| formula | system | method | remark | result |
|---|---|---|---|---|
| organosilicate glass (SiCOH) with 25% of its bridges as Si-CH2-Si (Si32C16O48H32 model) | reaction Si-O + H2S → Si-SH + H-O of one molecule with one Si-O bond, one representative site, d(Si–O) = 1.62 Å, ∠Si–O–Si = 133°, attacked Si bound to 3 O + 1 C, leaving O to 2 Si | transition-state theory on r2SCAN+rVV10 | not checked against measurements; the glass is a bond-switching model; the attacked bond doesn't fully break; no tunnelling or back reaction | log10 of the frequency factor in s⁻¹ at 900 °C, zero-point term included 11.1 |
| borosilicate glass with an atomic ratio B:Si = 4:15 (modeled as Si30B8O72) | reaction Si-O + H2 → Si-H + H-O of one molecule with one Si-O bond, for a single site chosen for its low-energy transition state, bond length 1.62 Å, the Si under attack bound to 4 O and the departing O to 1 B and 1 Si at 136° to that bond | transition-state theory on r2SCAN+rVV10 | not checked against measurements; the glass is a bond-switching model; no tunnelling or back reaction | log10 of the frequency factor in s⁻¹ at 25 °C, zero-point term included 9.0; log10 rate coefficient (s⁻¹, molecule already at the bond, 400 °C) -9.0; log10 of the rate in s⁻¹, normalized per bond, at the equilibrium gas loading for 1 bar and 400 °C -11.1; log10 of the frequency factor in s⁻¹ at 400 °C, zero-point term included 9.0; log10 rate coefficient (s⁻¹, molecule already at the bond, 900 °C) -1.4; log10 of the rate in s⁻¹, normalized per bond, at the equilibrium gas loading for 1 bar and 900 °C -3.6 |